Q: What does HSE06 on r²SCAN geometries give for an H atom (of a hydroxyl; nearest O at 0.970 and 1.90 Å; its O has Ga at 1.92 Å (which has 5 O), Ga at 2.17 Å (5 O)) at interstitial H (charge -1; as a hydroxyl; nearest metals Ga at 2.3 Å, Ga at 2.3 Å, Zn at 3.0 Å, Ga at 3.0 Å and Ga at 3.1 Å) in Ga-Zn-O in the amorphous phase (Ga:Zn at. ratio 5:1) (remark: such values missed their lab check, which had only other elements; a learned potential made the glass; the structure isn't a minimum in HSE06; metals trap two of the electrons)?
A: The ²H quadrupolar coupling constant (C_Q) is 0.278 MHz and the quadrupolar asymmetry parameter η<sub>Q</sub> is 0.10.

Q: What does DFT-r2SCAN give for an H atom (neighbours Ga at 1.77 Å (which has 4 O), Ga at 1.77 Å (3 O); nearest O at 2.50 and 2.52 Å) at an O vacancy holding two H (charge +2; as one H on metal and a hydroxyl; the missing O was bonded to 2 Ga and 1 Zn; nearest metals Ga at 1.7 Å, Ga at 1.9 Å, Zn at 2.3 Å, Zn at 2.7 Å and Ga at 3.4 Å) in Ga-Zn-O in the amorphous phase (Ga:Zn at. ratio 1:1) (remark: such values missed their lab check, which had only other elements; a learned potential made the glass)?
A: The ²H quadrupolar coupling constant (C_Q) is 0.071 MHz and the quadrupolar asymmetry parameter η<sub>Q</sub> is 0.11.

Q: What does LAK on r²SCAN geometries give for an H atom (neighbours Zn at 1.75 Å (which has 4 O), In at 2.06 Å (5 O), In at 2.13 Å (5 O), In at 2.30 Å (4 O); nearest O at 2.41 and 2.47 Å) at an O vacancy with one H 3.4 Å away (charge -1; as H on metal; the missing O was bonded to 3 In and 1 Zn; the metals nearest to the vacant site are In at 1.7 Å, In at 2.0 Å, In at 2.4 Å, In at 2.5 Å and Zn at 3.7 Å) in amorphous In-Zn oxide (In:Zn = 5:1) (remark: such values missed their lab check, which had only other elements; a learned potential made the glass; the structure isn't a minimum in HSE06; it may ionize in a larger cell; metals trap two of the electrons, and in HSE06 such forms are almost never as stable as charge +1)?
A: The ²H quadrupolar coupling constant (C_Q) is 0.020 MHz and the quadrupolar asymmetry parameter η<sub>Q</sub> is 0.85.

Q: What does LAK on r²SCAN geometries give for an H atom (neighbours Zn at 1.76 Å (which has 3 O), Zn at 1.80 Å (3 O), Zn at 1.91 Å (3 O); nearest O at 2.77 and 2.84 Å) at an O vacancy holding two H (charge +2; as one H on metal and a hydroxyl; the missing O was bonded to 4 Zn; nearest metals Zn at 1.9 Å, Zn at 1.9 Å, Zn at 2.1 Å, Zn at 3.2 Å and Zn at 3.4 Å) in amorphous In-Zn oxide (In:Zn = 1:3) (remark: such values missed their lab check, which had only other elements; a learned potential made the glass)?
A: The ²H quadrupolar coupling constant (C_Q) is -0.038 MHz and the quadrupolar asymmetry parameter η<sub>Q</sub> is 0.56.

Q: What does HSE06 on r²SCAN geometries give for an H atom (neighbours Ga at 1.56 Å (which has 3 O); nearest O at 2.37 and 2.48 Å) at an O vacancy holding two H (charge 0; as two H on metals; the missing O was bonded to 2 Ga and 1 Zn; nearest metals Ga at 1.8 Å, Ga at 2.4 Å, Zn at 2.6 Å, Ga at 3.0 Å and Ga at 3.6 Å) in amorphous In-Ga-Zn-O (In:Ga:Zn = 1:4:1) (remark: such values missed their lab check, which had only other elements; a learned potential made the glass; includes a lasting rearrangement of the glass)?
A: The ²H quadrupolar coupling constant (C_Q) is 0.074 MHz and the quadrupolar asymmetry parameter η<sub>Q</sub> is 0.14.

Q: What does LAK on r²SCAN geometries give for an H atom (of a hydroxyl; nearest O at 0.996 and 1.71 Å; its O has Zn at 1.98 Å (which has 3 O), Zn at 2.01 Å (5 O), Zn at 2.08 Å (4 O)) at interstitial H (charge -1; as a hydroxyl; nearest metals Zn at 2.4 Å, Zn at 2.4 Å, Zn at 2.4 Å, Zn at 2.6 Å and Zn at 2.7 Å) in In-Zn-O in the amorphous phase (In:Zn at. ratio 1:5) (remark: such values missed their lab check, which had only other elements; a learned potential made the glass; metals trap two of the electrons, and in HSE06 such forms are almost never as stable as charge +1; includes a lasting rearrangement of the glass)?
A: The ²H quadrupolar coupling constant (C_Q) is 0.195 MHz and the quadrupolar asymmetry parameter η<sub>Q</sub> is 0.02.

Q: What does LAK on r²SCAN geometries give for an H atom (neighbours Ga at 1.79 Å (which has 4 O), Zn at 2.03 Å (4 O), In at 2.20 Å (5 O); nearest O at 2.51 and 2.55 Å) at an O vacancy holding one H (charge +1; as H on metal; the missing O was bonded to 1 In, 1 Ga and 1 Zn; nearest metals Ga at 1.8 Å, Zn at 2.0 Å, In at 2.2 Å, In at 3.3 Å and In at 3.7 Å) in amorphous In-Ga-Zn-O (In:Ga:Zn = 10:1:1) (remark: such values missed their lab check, which had only other elements; a learned potential made the glass; the structure isn't a minimum in HSE06)?
A: The ²H quadrupolar coupling constant (C_Q) is 0.042 MHz and the quadrupolar asymmetry parameter η<sub>Q</sub> is 0.56.

Task: estimate the LAK on r²SCAN geometries result for an H atom (of a hydroxyl; nearest O at 0.971 and 2.31 Å; its O has Ga at 1.92 Å (which has 5 O), In at 2.10 Å (5 O)) at interstitial H (charge +1; as a hydroxyl; nearest metals Ga at 2.4 Å, In at 2.6 Å, Ga at 3.1 Å, Ga at 3.2 Å and In at 3.2 Å) in amorphous In-Ga oxide (In:Ga = 1:2) (remark: such values missed their lab check, which had only other elements; a learned potential made the glass; includes a lasting rearrangement of the glass).
Answer: ²H quadrupolar coupling constant (C_Q) 0.277 MHz and quadrupolar asymmetry parameter η<sub>Q</sub> 0.12

Task: estimate the DFT-r2SCAN result for an H atom (of a hydroxyl; nearest O at 0.978 and 1.82 Å; its O has In at 2.12 Å (which has 6 O), In at 2.14 Å (6 O)) at interstitial H (charge +1; as a hydroxyl; nearest metals Zn at 2.3 Å, In at 2.5 Å, In at 2.6 Å, In at 2.8 Å and In at 2.9 Å) in In-Zn-O in the amorphous phase (In:Zn at. ratio 1:2) (remark: such values missed their lab check, which had only other elements; a learned potential made the glass).
Answer: ²H quadrupolar coupling constant (C_Q) 0.250 MHz and quadrupolar asymmetry parameter η<sub>Q</sub> 0.07

Task: estimate the DFT-r2SCAN result for an H atom (neighbours Zn at 1.69 Å (which has 4 O), Ga at 1.88 Å (4 O); nearest O at 2.47 and 2.49 Å) at interstitial H (charge -1; as H on metal; nearest metals Zn at 1.7 Å, Ga at 1.9 Å, Zn at 2.4 Å, Ga at 2.5 Å and In at 3.4 Å) in amorphous In-Ga-Zn-O (In:Ga:Zn = 1:2:1) (remark: such values missed their lab check, which had only other elements; a learned potential made the glass; usually not the lowest form at this charge).
Answer: ²H quadrupolar coupling constant (C_Q) -0.038 MHz and quadrupolar asymmetry parameter η<sub>Q</sub> 0.89

Q: What does HSE06 on r²SCAN geometries give for an H atom (neighbours Zn at 1.60 Å (which has 2 O), Zn at 1.71 Å (4 O); nearest O at 2.57 and 2.73 Å) at an O vacancy with one H 3.0 Å away (charge -1; as H on metal; the missing O was bonded to 1 In and 2 Zn; the metals nearest to the vacant site are In at 1.5 Å, Zn at 1.7 Å, Zn at 2.6 Å, Ga at 3.1 Å and Zn at 3.1 Å) in amorphous In-Ga-Zn-O (In:Ga:Zn = 1:1:4) (remark: such values missed their lab check, which had only other elements; a learned potential made the glass; metals trap two of the electrons, and in HSE06 such forms are almost never as stable as charge +1)?
A: The ²H quadrupolar coupling constant (C_Q) is 0.077 MHz and the quadrupolar asymmetry parameter η<sub>Q</sub> is 0.31.

Task: estimate the LAK on r²SCAN geometries result for an H atom (of a hydroxyl; nearest O at 0.968 and 3.02 Å; its O has Zn at 2.02 Å (which has 4 O), Zn at 2.10 Å (4 O), Zn at 2.10 Å (4 O)) at an O vacancy holding two H (charge +2; as one H on metal and a hydroxyl; the missing O was bonded to 1 Ga and 3 Zn; nearest metals Ga at 1.8 Å, Zn at 1.9 Å, Zn at 2.5 Å, Ga at 3.2 Å and Zn at 3.2 Å) in Ga-Zn-O in the amorphous phase (Ga:Zn at. ratio 1:5) (remark: such values missed their lab check, which had only other elements; a learned potential made the glass).
Answer: ²H quadrupolar coupling constant (C_Q) 0.302 MHz and quadrupolar asymmetry parameter η<sub>Q</sub> 0.02

Q: What does HSE06 on r²SCAN geometries give for an H atom (neighbours Ga at 1.57 Å (which has 3 O), Ga at 2.03 Å (3 O); nearest O at 2.50 and 2.59 Å) at an O vacancy holding one H (charge -1; as H on metal; the missing O was bonded to 3 Ga; nearest metals Ga at 1.4 Å, Ga at 1.9 Å, Ga at 2.0 Å, Ga at 3.2 Å and Ga at 3.5 Å) in In-Ga-O in the amorphous phase (In:Ga at. ratio 1:5) (remark: such values missed their lab check, which had only other elements; a learned potential made the glass; metals trap two of the electrons, and in HSE06 such forms are almost never as stable as charge +1)?
A: The ²H quadrupolar coupling constant (C_Q) is 0.071 MHz and the quadrupolar asymmetry parameter η<sub>Q</sub> is 0.37.

Task: estimate the DFT-r2SCAN result for an H atom (neighbours In at 1.85 Å (which has 5 O), In at 2.02 Å (5 O); nearest O at 2.58 and 2.62 Å) at an O vacancy holding one H (charge +1; as H on metal; the missing O was bonded to 4 In; nearest metals In at 2.3 Å, In at 2.4 Å, In at 2.5 Å, In at 2.5 Å and In at 3.0 Å) in amorphous In2O3 (remark: such values missed their lab check, which had only other elements; a learned potential made the glass).
Answer: ²H quadrupolar coupling constant (C_Q) 0.062 MHz and quadrupolar asymmetry parameter η<sub>Q</sub> 0.11

Q: What does LAK on r²SCAN geometries give for an H atom (of a hydroxyl; nearest O at 0.980 and 1.91 Å; its O has Zn at 1.98 Å (which has 4 O), In at 2.21 Å (3 O)) at interstitial H (charge -1; as a hydroxyl; nearest metals Zn at 2.4 Å, In at 2.5 Å, Zn at 2.6 Å, In at 2.8 Å and In at 3.1 Å) in amorphous In-Zn oxide (In:Zn = 2:1) (remark: such values missed their lab check, which had only other elements; a learned potential made the glass; metals trap two of the electrons, and in HSE06 such forms are almost never as stable as charge +1; includes a lasting rearrangement of the glass)?
A: The ²H quadrupolar coupling constant (C_Q) is 0.249 MHz and the quadrupolar asymmetry parameter η<sub>Q</sub> is 0.04.

Task: estimate the LAK on r²SCAN geometries result for an H atom (neighbours Zn at 1.53 Å (which has 3 O), In at 2.39 Å (6 O); nearest O at 2.49 and 2.52 Å) at an O vacancy with one H 4.2 Å away (charge -1; as H on metal; the missing O was bonded to 2 In and 1 Zn; the metals nearest to the vacant site are In at 1.6 Å, In at 1.8 Å, Zn at 2.2 Å, Zn at 2.6 Å and In at 3.4 Å) in InGaZnO<sub>4</sub> in a low-density amorphous state at 5.24 g/cm³ (remark: such values missed their lab check, which had only other elements; a learned potential made the glass; metals trap two of the electrons, and in HSE06 such forms are almost never as stable as charge +1).
Answer: ²H quadrupolar coupling constant (C_Q) 0.079 MHz and quadrupolar asymmetry parameter η<sub>Q</sub> 0.13